Computed values

InKAs$_{4}$ (Fdd2)
functional: r2SCAN
bulk modulus B: 36 GPa

Lu2Cu4O5 (P21/m)
functional: r2SCAN
bulk modulus B: 125 GPa

Ga$_{3}$Ir$_{3}$NbTa$_{2}$Li$_{3}$ (P3m1)
functional: r2SCAN
bulk modulus B: 190 GPa

AlMgLiF$_{6}$ (P4$_{2}$nm)
functional: r2SCAN
bulk modulus B: 90 GPa

Y$_{2}$CaS$_{4}$ (Fd-3m)
functional: r2SCAN
bulk modulus B: 61 GPa

Ga$_{3}$InMg$_{4}$Sb$_{4}$Se$_{4}$ (Pm)
functional: r2SCAN+rVV10
bulk modulus B: 51 GPa

Mg30FeVO32 (P4/mmm)
functional: r2SCAN+U
bulk modulus B: 168 GPa

La$_{6}$B$_{6}$O$_{18}$ (Pm)
functional: r2SCAN
bulk modulus B: 119 GPa

In$_{23}$Rb$_{6}$Sb$_{17}$ (P3)
functional: r2SCAN+rVV10
bulk modulus B: 34 GPa

zavaritskite (bismuth oxyfluoride)
functional: r2SCAN+rVV10
bulk modulus B: 108 GPa

Be$_{2}$GeO$_{4}$ (Pc)
functional: r2SCAN
bulk modulus B: 132 GPa

Al$_{6}$HgBa$_{4}$O$_{14}$ (I-42m)
functional: r2SCAN
bulk modulus B: 91 GPa

GaMn$_{3}$O$_{6}$ (Ia-3)
functional: r2SCAN
bulk modulus B: 194 GPa

TlPaO3 (Pm-3m)
functional: r2SCAN
bulk modulus B: 147 GPa

Ag$_{2}$RaGeS$_{4}$ (I222)
functional: r2SCAN
bulk modulus B: 37 GPa

Co$_{2}$MnB$_{4}$ (Immm)
functional: r2SCAN
bulk modulus B: 266 GPa

NaSbO2 (C2/c)
functional: r2SCAN
bulk modulus B: 37 GPa

Hf3C2N (I4/mmm)
functional: r2SCAN
bulk modulus B: 259 GPa

PbCdB$_{2}$O$_{6}$ (R-3)
functional: r2SCAN+rVV10
bulk modulus B: 139 GPa

RhSc$_{3}$O$_{6}$ (R-3)
functional: r2SCAN
bulk modulus B: 194 GPa

Ga$_{4}$Co$_{2}$Mn (P4/mmm)
functional: r2SCAN
bulk modulus B: 110 GPa

silicon monotelluride (R3m)
functional: r2SCAN+rVV10
bulk modulus B: 43 GPa

Mo$_{6}$HfS$_{8}$ (R-3)
functional: r2SCAN
bulk modulus B: 116 GPa

HgTl$_{2}$S$_{2}$ (P-1)
functional: r2SCAN
bulk modulus B: 17 GPa